Calculated properties

Compound, Space group, System, Theory, Remark, Surface energy [J/m2], experiment
(1 1 1) fcc metallic rhodium surface, -, 10.9-Å-thick slab, DFT (PBE), -, 2.05, -
(1 1 0) fcc titanium surface, -, 4.3-Å-thick slab, spline MEAM (force field), -, 1.65, Ti (P63/mmc): mean surface energy 1.7 J/m²
(11-20) PdFe surface, R-3m, 8.1-Å-thick slab, DFT (PBE), -, 1.65, -
(1 0 0) Fe3Co2Pt surface, P2/m, 6.3-Å-thick slab, EAM (force field), -, 2.29, -
(11-20) A-type yttrium(III) oxide surface, -, 3.7-Å-thick slab, DFT (PBEsol), doubtful: it includes the strain energy of another functional's geometry, 1.27, "Y2O3 (cubic, Ia-3): mean surface energy 1.66 J/m² (surface enthalpy)"
(0 1 0) monoclinic zirconium oxide surface, P2_1/c, 10.4-Å-thick slab, r2SCAN meta-GGA, -, 2.60, "ZrO2 (monoclinic, P21/c): mean surface energy 1.9 J/m² (surface enthalpy, derived from experimental data)"
GaAl3Sb4, R3m, "(11-20) surface, 11.0 Å film", DFT-LDA, doubtful: it includes the strain energy of another functional's geometry, 0.71, -
(1 0 0) NiCu surface, C2/m, 13.6-Å-thick slab, EAM (force field), -, 1.86, -
wurtzite ZnS, P63mc, "(10-10) surface, 13.1 Å film", PBE+D3(BJ), doubtful: it includes the strain energy of another functional's geometry, 0.65, -
(1 0 0) alpha-tungstic oxide surface, P4/ncc, 7.9-Å-thick slab, r2SCAN meta-GGA, -, 0.95, -
CoAl3, Pm-3m, "(111) surface, 6.5 Å film", DFT (PBE), doubtful: it includes the strain energy of another functional's geometry, 0.83, -
(0 1 0) TaWSi4 surface, Cmmm, 12.0-Å-thick slab, SevenNet-0 (machine-learned potential), -, 1.19, -
(10-10) Pb3S2Se surface, P-3m1, 7.3-Å-thick slab, DFT (PBEsol), -, 0.41, -
(11-20) ScZn2Te3H surface, P-6m2, 7.8-Å-thick slab, AM05, doubtful: it includes the strain energy of another functional's geometry, 0.22, -
(1 1 0) NiCuSe2S2 surface, P2/m, 5.8-Å-thick slab, DFT (PBEsol), -, 0.26, -
(0 1 0) AlTaN2O surface, Cc, 6.1-Å-thick slab, MACE-MPA-0+D3(BJ) (machine-learned potential), -, 1.61, -